{"formula": "(100) tetragonal SiC2 surface", "sg": "P42/mmc, #131", "xc": "r²SCAN", "work function Φ [eV]": 5.3}
{"formula": "Sc4Ru5In", "sg": "R-3m", "case": "(01-18) surface", "xc": "r²SCAN", "work function Φ [eV]": 3.5}
{"formula": "(01-11) trigonal SbTe2 surface", "sg": "P-3m1, #164", "xc": "r2SCAN+rVV10", "work function Φ [eV]": 4.8}
{"formula": "(10-14) trigonal BiSn3Te2 surface", "sg": "P-3m1, #164", "xc": "r2SCAN+rVV10", "work function Φ [eV]": 4.3}
{"formula": "Nb3GaC", "sg": "Cmcm", "case": "(011) surface", "xc": "r²SCAN", "work function Φ [eV]": 4.0}
{"formula": "(02-21) rhombohedral CoNi3P8 surface", "sg": "R-3, #148", "case": "non-spin-polarized", "xc": "r²SCAN", "work function Φ [eV]": 5.1}
{"formula": "(010) monoclinic OsIrGeP3 surface", "sg": "Pm, #6", "xc": "r²SCAN", "work function Φ [eV]": 4.9}
{"formula": "(011) orthorhombic Ta3GaC surface", "sg": "Cmcm, #63", "xc": "r²SCAN", "work function Φ [eV]": 4.2}
{"formula": "(201) orthorhombic HoScMg surface", "sg": "Pnma, #62", "xc": "PBEsol", "work function Φ [eV]": 3.3}
{"formula": "(001) orthorhombic Sr14Ge11N6 surface", "sg": "Pmmn, #59", "case": "alternative termination", "xc": "r2SCAN+rVV10", "work function Φ [eV]": 3.0}
{"formula": "(110) tetragonal Mg3Rh4Al surface", "sg": "I41/amd, #141", "xc": "r²SCAN", "work function Φ [eV]": 4.4}
{"formula": "(201) tetragonal Hf2ReB2 surface", "sg": "P4/mbm, #127", "xc": "r²SCAN", "work function Φ [eV]": 4.3}
{"formula": "(100) tetragonal NiCu3Be4 surface", "sg": "I4/mmm, #139", "case": "non-spin-polarized", "xc": "r²SCAN", "work function Φ [eV]": 5.1}
{"formula": "(112) tetragonal CoNiSi4 surface", "sg": "I41/amd, #141", "case": "non-spin-polarized", "xc": "r²SCAN", "work function Φ [eV]": 5.0}
{"formula": "(3-1-24) rhombohedral Y6Sc7Te14 surface", "sg": "R-3, #148", "xc": "r²SCAN", "work function Φ [eV]": 3.0}
{"formula": "(001) orthorhombic Zr6ReOs2 surface", "sg": "Cmcm, #63", "xc": "r²SCAN", "work function Φ [eV]": 4.1}